Simulation summary

At the r²SCAN+D3(BJ) level, monoclinic C₃H₉ISn (P2₁/m) (under 3 GPa) shows a mean atomic volume of 11 Å^3/atom.

According to SevenNet-0 (machine-learned potential), tetragonal CsLi₂Cl₃ (P4̄m2) has a formation energy per atom of -1.9 eV atom⁻¹.